Simulation summary

CH3NH2/Ni(111) adsorption system by detailed balance with unit sticking on RPBE//rev-vdW-DF2 (remark: the same calculation in rev-vdW-DF2 missed its lab check on binding energies) => log10(k_des/s⁻¹) at 200 °C 12.6, log10(k_des/s⁻¹) at 300 °C 13.2, log10(k_des/s⁻¹) at 400 °C 13.7
Al(Me-amd)(C2H5)2 adsorbed on Al-terminated θ-CuAl2(001), Me-amd: N,N'-dimethylacetamidinate by detailed balance with unit sticking on rev-vdW-DF2 (remark: this method missed its lab check on binding energies) => log10(k_des/s⁻¹) at 200 °C 3.4, log10(k_des/s⁻¹) at 300 °C 6.6, log10(k_des/s⁻¹) at 400 °C 8.8
CH4/Rh(211) adsorption system by detailed balance with unit sticking on r2SCAN+rVV10//rev-vdW-DF2 (remark: the same calculation in rev-vdW-DF2 missed its lab check on binding energies; the slab's lower magnetic state isn't used) => log10(k_des/s⁻¹) at 200 °C 9.9, log10(k_des/s⁻¹) at 300 °C 10.4, log10(k_des/s⁻¹) at 400 °C 10.8
SiCl3I adsorbed on the (10-12) facet of TaSi2 with Si as the terminating layer by detailed balance with unit sticking on r2SCAN+rVV10//rev-vdW-DF2 (remark: the same calculation in rev-vdW-DF2 missed its lab check on binding energies) => log10(k_des/s⁻¹) at 200 °C 12.1, log10(k_des/s⁻¹) at 300 °C 12.8, log10(k_des/s⁻¹) at 400 °C 13.3
Ti(N(CH3)2)3Cp adsorbed on Si/Ti-terminated C54-TiSi2(131) (axes a < b < c) by detailed balance with unit sticking on optB88-vdW//rev-vdW-DF2 (remark: the same calculation in rev-vdW-DF2 missed its lab check on binding energies; some starts fell apart, so it may be short-lived) => log10(k_des/s⁻¹) at 200 °C -2.5, log10(k_des/s⁻¹) at 300 °C 1.3, log10(k_des/s⁻¹) at 400 °C 4.0
MoOF4/Mo(321) adsorption system by detailed balance with unit sticking on rev-vdW-DF2 (remark: this method missed its lab check on binding energies; some starts fell apart, so it may be short-lived) => log10(k_des/s⁻¹) at 200 °C -28.8, log10(k_des/s⁻¹) at 300 °C -20.8, log10(k_des/s⁻¹) at 400 °C -15.1
IrI3 adsorbed on Al/Ir-terminated IrAl(110) by detailed balance with unit sticking on RPBE//rev-vdW-DF2 (remark: the same calculation in rev-vdW-DF2 missed its lab check on binding energies; some starts fell apart, so it may be short-lived) => log10(k_des/s⁻¹) at 200 °C -22.3, log10(k_des/s⁻¹) at 300 °C -15.1, log10(k_des/s⁻¹) at 400 °C -10.1
WBr4 adsorbed on Si-terminated tetragonal WSi2(112) by detailed balance with unit sticking on RPBE//rev-vdW-DF2 (remark: the same calculation in rev-vdW-DF2 missed its lab check on binding energies; the surface itself rearranges) => log10(k_des/s⁻¹) at 200 °C 3.1, log10(k_des/s⁻¹) at 300 °C 5.7, log10(k_des/s⁻¹) at 400 °C 7.5
CH3CH(CH3)NCHCH3 adsorbed on the Al/Ni-terminated NiAl(110) surface by detailed balance with unit sticking on optB88-vdW//rev-vdW-DF2 (remark: the same calculation in rev-vdW-DF2 missed its lab check on binding energies) => log10(k_des/s⁻¹) at 200 °C 6.5, log10(k_des/s⁻¹) at 300 °C 8.3, log10(k_des/s⁻¹) at 400 °C 9.6
CH3NH2 on the Mo/Si-terminated (110) surface of tetragonal MoSi2 by detailed balance with unit sticking on RPBE//rev-vdW-DF2 (remark: the same calculation in rev-vdW-DF2 missed its lab check on binding energies) => log10(k_des/s⁻¹) at 200 °C 10.2, log10(k_des/s⁻¹) at 300 °C 11.2, log10(k_des/s⁻¹) at 400 °C 12.0
CH3CH2I adsorbed on Ru(0001) by detailed balance with unit sticking on rev-vdW-DF2 (remark: this method missed its lab check on binding energies) => log10(k_des/s⁻¹) at 200 °C 1.5, log10(k_des/s⁻¹) at 300 °C 4.0, log10(k_des/s⁻¹) at 400 °C 5.7
Al(CH2CHCH2)Cl2 adsorbed on the Al/Co-terminated CoAl(110) surface by detailed balance with unit sticking on RPBE//rev-vdW-DF2 (remark: the same calculation in rev-vdW-DF2 missed its lab check on binding energies; some starts fell apart, so it may be short-lived) => log10(k_des/s⁻¹) at 200 °C 3.6, log10(k_des/s⁻¹) at 300 °C 6.3, log10(k_des/s⁻¹) at 400 °C 8.1
CpH adsorbed on Ni-terminated δ-Ni2Si(100) (axes b < a < c) by detailed balance with unit sticking on r2SCAN+rVV10//rev-vdW-DF2 (remark: the same calculation in rev-vdW-DF2 missed its lab check on binding energies) => log10(k_des/s⁻¹) at 200 °C -7.1, log10(k_des/s⁻¹) at 300 °C -2.7, log10(k_des/s⁻¹) at 400 °C 0.3
Hacac on Co(0001), Hacac: acetylacetone (enol) by detailed balance with unit sticking on rev-vdW-DF2 (remark: this method missed its lab check on binding energies) => log10(k_des/s⁻¹) at 200 °C 7.3, log10(k_des/s⁻¹) at 300 °C 9.3, log10(k_des/s⁻¹) at 400 °C 10.7
RuO4/RuSi(110) (CsCl-type, Ru/Si-terminated) by detailed balance with unit sticking on r2SCAN+rVV10//rev-vdW-DF2 (remark: the same calculation in rev-vdW-DF2 missed its lab check on binding energies) => log10(k_des/s⁻¹) at 200 °C -39.9, log10(k_des/s⁻¹) at 300 °C -29.9, log10(k_des/s⁻¹) at 400 °C -22.9
CH4 adsorbed on the (110) facet of Al3Ta with Al as the terminating layer by detailed balance with unit sticking on r2SCAN+rVV10//rev-vdW-DF2 (remark: the same calculation in rev-vdW-DF2 missed its lab check on binding energies) => log10(k_des/s⁻¹) at 200 °C 11.4, log10(k_des/s⁻¹) at 300 °C 11.4, log10(k_des/s⁻¹) at 400 °C 11.4
SiI2 adsorbed on the Co/Si-terminated CoSi2(110) surface by detailed balance with unit sticking on RPBE//rev-vdW-DF2 (remark: the same calculation in rev-vdW-DF2 missed its lab check on binding energies; an adsorbate has partly split) => log10(k_des/s⁻¹) at 200 °C 0.3, log10(k_des/s⁻¹) at 300 °C 3.2, log10(k_des/s⁻¹) at 400 °C 5.2
O2/Ir(211) adsorption system by detailed balance with unit sticking on r2SCAN+rVV10//rev-vdW-DF2 (remark: the same calculation in rev-vdW-DF2 missed its lab check on binding energies) => log10(k_des/s⁻¹) at 200 °C -9.8, log10(k_des/s⁻¹) at 300 °C -5.3, log10(k_des/s⁻¹) at 400 °C -2.1
cyclo[CH2CH2CH2CHCH] bound to the Si termination of MnP-type RhSi(011) (indexed with b < a < c) by detailed balance with unit sticking on optB88-vdW//rev-vdW-DF2 (remark: the same calculation in rev-vdW-DF2 missed its lab check on binding energies) => log10(k_des/s⁻¹) at 200 °C 6.5, log10(k_des/s⁻¹) at 300 °C 8.5, log10(k_des/s⁻¹) at 400 °C 9.9
adsorbed Si(CH3)3(N(C(CH3)(NCH3))(CH3)) on the Cu(111) surface by detailed balance with unit sticking on r2SCAN+rVV10//rev-vdW-DF2 (remark: the same calculation in rev-vdW-DF2 missed its lab check on binding energies) => log10(k_des/s⁻¹) at 200 °C 6.3, log10(k_des/s⁻¹) at 300 °C 8.5, log10(k_des/s⁻¹) at 400 °C 10.1
SiBrCl3 adsorbed on Si-terminated Mo5Si3(110) by detailed balance with unit sticking on rev-vdW-DF2 (remark: this method missed its lab check on binding energies) => log10(k_des/s⁻¹) at 200 °C 12.5, log10(k_des/s⁻¹) at 300 °C 13.1, log10(k_des/s⁻¹) at 400 °C 13.5
SiCl3F adsorbed on the (10-12) facet of NbSi2 with Si as the terminating layer by detailed balance with unit sticking on r2SCAN+rVV10//rev-vdW-DF2 (remark: the same calculation in rev-vdW-DF2 missed its lab check on binding energies) => log10(k_des/s⁻¹) at 200 °C 12.5, log10(k_des/s⁻¹) at 300 °C 13.0, log10(k_des/s⁻¹) at 400 °C 13.4
Al(CH3)BrCl adsorbed on the (110) facet of Al3Ti with Al as the terminating layer by detailed balance with unit sticking on rev-vdW-DF2 (remark: this method missed its lab check on binding energies) => log10(k_des/s⁻¹) at 200 °C -1.4, log10(k_des/s⁻¹) at 300 °C 1.8, log10(k_des/s⁻¹) at 400 °C 4.1
Al(C2H5)Cl2 adsorbed on Al/Rh-terminated RhAl(110) by detailed balance with unit sticking on optB88-vdW//rev-vdW-DF2 (remark: the same calculation in rev-vdW-DF2 missed its lab check on binding energies) => log10(k_des/s⁻¹) at 200 °C -2.7, log10(k_des/s⁻¹) at 300 °C 0.7, log10(k_des/s⁻¹) at 400 °C 3.1